Calculated properties

Compound	Case	Method	Remark	Result
a-InGaZnO (In:Ga:Zn = 2:1:1)	In atom (with a share of the trapped electrons; neighbours O at 2.11, 2.18, 2.24, 2.33 and 2.38 Å; nearest metal Ga at 2.65 Å; 1.95 Å from the defect) at an O vacancy with one H 2.9 Å away (charge -1; as H on metal; the missing O was bonded to 2 In, 1 Ga and 1 Zn; the metals nearest to the vacant site are Ga at 1.6 Å, In at 1.9 Å, Zn at 2.3 Å, In at 2.3 Å and Zn at 3.0 Å)	LAK on r2SCAN geometries	such values missed their lab check, which had only other elements; a learned potential made the glass; it may ionize in a larger cell; metals trap two of the electrons, and in HSE06 such forms are almost never as stable as charge +1	¹¹⁵In NMR quadrupolar coupling parameter C_Q -181 MHz; EFG asymmetry parameter η 0.49
a-InGaZnO (In:Ga:Zn = 5:1:6)	In atom (with a share of the trapped electrons; neighbours O at 2.15, 2.18, 2.20, 2.27 and 2.31 Å; nearest metal Zn at 2.62 Å; 2.53 Å from the defect) at interstitial H (charge -1; as a hydroxyl; nearest metals Ga at 2.4 Å, In at 2.5 Å, Ga at 2.5 Å, Zn at 2.6 Å and Zn at 2.6 Å)	LAK on r2SCAN geometries	such values missed their lab check, which had only other elements; a learned potential made the glass; it may ionize in a larger cell; metals trap two of the electrons, and in HSE06 such forms are almost never as stable as charge +1; includes a lasting rearrangement of the glass	¹¹⁵In NMR quadrupolar coupling parameter C_Q -173 MHz; EFG asymmetry parameter η 0.42
a-InGaZnO (In:Ga:Zn = 3:2:1)	In atom (bonded to 5 O at 2.12 to 2.37 Å), defect-free, quenched sample 6	LAK on r2SCAN geometries	such values missed their lab check, which had only other elements; a learned potential made the glass; the sign means little, as η is near 1	¹¹⁵In NMR quadrupolar coupling parameter C_Q -169 MHz
In$_{2}$O$_{3}$ (amorphous)	In atom (bonded to 6 O at 2.11 to 2.32 Å), defect-free, quenched sample 7	LAK on r2SCAN geometries	such values missed their lab check, which had only other elements; a learned potential made the glass; the sign means little, as η is near 1	¹¹⁵In NMR quadrupolar coupling parameter C_Q -193 MHz
amorphous In-Ga-Zn oxide (In:Ga:Zn = 10:1:1)	In atom (bonded to 6 O at 2.13 to 2.42 Å), defect-free, quenched sample 6	LAK on r2SCAN geometries	such values missed their lab check, which had only other elements; a learned potential made the glass	¹¹⁵In NMR quadrupolar coupling parameter C_Q -177 MHz
a-InGaZnO (In:Ga:Zn = 1:3:2)	In atom (with a share of the trapped electrons; neighbours O at 2.09, 2.13 and 2.19 Å; nearest metal Zn at 2.59 Å; 1.83 Å from the defect) at an O vacancy (charge 0; the missing O was bonded to 2 In, 1 Ga and 1 Zn; nearest metals In at 1.8 Å, Zn at 1.9 Å, In at 2.3 Å, Zn at 3.2 Å and Ga at 3.2 Å)	HSE06 on r2SCAN geometries	such values missed their lab check, which had only other elements; a learned potential made the glass; includes a lasting rearrangement of the glass; the sign means little, as η is near 1	¹¹⁵In NMR quadrupolar coupling parameter C_Q 344 MHz; EFG asymmetry parameter η 0.93
amorphous In-Ga oxide (In:Ga = 2:1)	In atom (bonded to 5 O and 1 H; to 6 O without the defect; 2.20 Å from the defect) at an O vacancy holding two H (charge 0; as two H on metals; the missing O was bonded to 2 In and 2 Ga; nearest metals Ga at 2.0 Å, Ga at 2.0 Å, In at 2.6 Å, In at 2.6 Å and Ga at 3.5 Å)	LAK on r2SCAN geometries	such values missed their lab check, which had only other elements; a learned potential made the glass	¹¹⁵In NMR quadrupolar coupling parameter C_Q -231 MHz
amorphous In-Ga-Zn oxide (In:Ga:Zn = 2:1:3)	In atom (bonded to 6 O; 2.63 Å from the defect) at interstitial H (charge +1; as a hydroxyl; nearest metals In at 2.5 Å, Zn at 2.6 Å, In at 2.6 Å, Zn at 2.7 Å and Zn at 2.8 Å)	HSE06 on r2SCAN geometries	such values missed their lab check, which had only other elements; a learned potential made the glass; the sign means little, as η is near 1	¹¹⁵In NMR quadrupolar coupling parameter C_Q -53 MHz